NbHfSrBaO<sub>6</sub> (P4/nmm) | AM05 (remark: doubtful: it includes the strain energy of another functional's geometry) | relative energy vs. F-43m ordering -3.762 meV per atom
mercury cadmium sulfide (HgCd<sub>4</sub>S<sub>5</sub>) (R3m) | DFT-PBEsol (remark: without LO-TO splitting) | highest optical phonon frequency at Γ 294 cm⁻¹
Sn<sub>3</sub>GeSi (R3m), -1% biaxial strain parallel to (0001) | PET-OMat-S (machine-learned potential) | strain-induced change in total energy 2.007 meV per atom | average in-plane stress (tensile positive) -1.061 GPa
IrVNbHfO<sub>8</sub> (Pmmm) | PET-OMat-S (machine-learned potential) | Hill-averaged shear modulus G<sub>H</sub> 85.74 GPa | E<sub>VRH</sub> 226.8 GPa